compound & symmetry & case & theory & remark & Mo-Ga bond length (4 nearest Ga atoms) [Å] & Mo-As bond length (6 nearest As atoms) [Å] \\
\hline
zinc-blende gallium arsenide & F$\bar{4}$3m, No. 216 & Mo$_{\mathrm{i}}$ center, neutral charge state & DFT (PBEsol) & from a small supercell, whose images affect the defect strongly & 2.58 & 2.84 \\